Calculated properties

(100) Sn$_{2}$CuZr surface in P4/nmm, 8.3 Å film by vdW-DF-C09 → N(E) within ~0.2 eV of E$_{F}$ 0.735 states/eV per atom
Nb2WCrN2 in P4mm, (110) surface, 8.7 Å film by DFT-r2SCAN (remark: doubtful) → N(E) within ~0.2 eV of E$_{F}$ 0.403 states/eV per atom
(100) ordered TiNiGe$_{0.5}$Si$_{0.5}$ surface in Pmn2$_{1}$, 5.5 Å film by DFT (LDA) → N(E) within ~0.2 eV of E$_{F}$ 1.240 states/eV per atom
(100) ordered PtGe$_{0.5}$Si$_{0.5}$ surface in Pmn2$_{1}$, 7.3 Å film by rSCAN → N(E) within ~0.2 eV of E$_{F}$ 0.405 states/eV per atom
(11$\bar{2}$0) theta-tantalum nitride surface in P$\bar{6}$m2, 5.9 Å film by DFT-PBEsol → N(E) within ~0.2 eV of E$_{F}$ 0.582 states/eV per atom
(11$\bar{2}$0) CrTiSb$_{2}$ surface in P$\bar{3}$m1, 4.0 Å film by DFT-r2SCAN → N(E) within ~0.2 eV of E$_{F}$ 0.653 states/eV per atom, spin polarisation of the electronic states near the Fermi level 96.46 %, maximum local spin moment 3.592 μ_B
AuCu3-type YIn3 in Pm-3m, (111) surface, 10.5 Å film by DFT-r2SCAN (remark: doubtful) → N(E) within ~0.2 eV of E$_{F}$ 0.477 states/eV per atom
millerite (nickel(II) sulfide), (11$\bar{2}$0)-oriented surface, 4.7 Å film by DFT-PBE → N(E) within ~0.2 eV of E$_{F}$ 0.786 states/eV per atom
(010) Nb$_{3}$CN$_{2}$ surface in Amm2, 13.7 Å film by DFT-PBEsol → N(E) within ~0.2 eV of E$_{F}$ 0.495 states/eV per atom
(11$\bar{2}$0) delafossite CoPdO$_{2}$ surface, 5.6 Å film by DFT-PBE → N(E) within ~0.2 eV of E$_{F}$ 0.681 states/eV per atom
(0001) Zn$_{3}$Li surface in P6$_{3}$/mmc, 6.4 Å film by DFT-r2SCAN → N(E) within ~0.2 eV of E$_{F}$ 0.364 states/eV per atom
ordered W$_{0.6}$Mo$_{0.4}$ in C2/m by DFT-PBEsol → N(E) within ~0.2 eV of E$_{F}$ 0.533 states/eV per atom
(100) WTa surface in C2/m, 11.2 Å film by DFT-PBEsol → N(E) within ~0.2 eV of E$_{F}$ 0.953 states/eV per atom
(001) tetragonal molybdenum digermanide surface, 16.4 Å film by DFT-PBE → N(E) within ~0.2 eV of E$_{F}$ 0.495 states/eV per atom
(0001) Cd$_{3}$Sc surface in P6$_{3}$/mmc, 7.2 Å film by rev-vdW-DF2 (remark: doubtful) → N(E) within ~0.2 eV of E$_{F}$ 0.543 states/eV per atom
C40 TaSi2 in P6422, (0001) surface, 4.4 Å film by DFT-PBE → N(E) within ~0.2 eV of E$_{F}$ 0.603 states/eV per atom
Pd in Fm-3m, (111) surface, 9.0 Å film by WC → N(E) within ~0.2 eV of E$_{F}$ 2.197 states/eV per atom
(110) Zr$_{2}$HfCN$_{2}$ surface in I4mm, 6.9 Å film by DFT (LDA) → N(E) within ~0.2 eV of E$_{F}$ 0.226 states/eV per atom
AlCoRuNb in P4mm by LDA (VWN) → N(E) within ~0.2 eV of E$_{F}$ 0.711 states/eV per atom, ⟨v$_{F}$⟩ 2.938 10⁵ m/s
TiNbRu4Al2 in R-3m, (10-10) surface, 6.2 Å film by DFT-PBEsol → N(E) within ~0.2 eV of E$_{F}$ 0.667 states/eV per atom
(11$\bar{2}$0) AgAu surface in R$\bar{3}$m, 8.8 Å film by WC → N(E) within ~0.2 eV of E$_{F}$ 0.327 states/eV per atom
(100) WHfO$_{4}$ surface in Pmn2$_{1}$, 9.1 Å film by DFT (LDA) → N(E) within ~0.2 eV of E$_{F}$ 0.238 states/eV per atom
platinum dibismuthide (PtBi$_{2}$) in P31m by DFT-PBE → N(E) within ~0.2 eV of E$_{F}$ 0.404 states/eV per atom
MnVBi2 in P-3m1, (11-20) surface, 8.4 Å film by DFT-PBE → N(E) within ~0.2 eV of E$_{F}$ 0.762 states/eV per atom, spin polarisation of the electronic states near the Fermi level 43.94 %, maximum local spin moment 3.703 μ_B